Within r²SCAN+U shifted to the HSE06 gap, FeO6RuSr2 [C2/m] is found to have a refractive index at long wavelengths of 2.47, an electronic permittivity of 6.12, a refractive index at 589 nm of 2.73, a birefringence at long wavelengths of 0.039, a birefringence at 589 nm of 0.110 and an onset of direct absorption at 1 per μm of 2.49 eV.